Computed values

With HSE06 hybrid DFT, we obtain for tetragonal thallium indium ditelluride in I4/mcm, #140 a computed direct gap Eg^dir of 1.08 eV.

With HSE06 hybrid DFT, we obtain for ZnSiAsP in I212121, #24 a computed direct gap Eg^dir of 1.89 eV, a calculated density of 4.07 g/cm3 and an energy relative to competing phases of 8 meV per atom.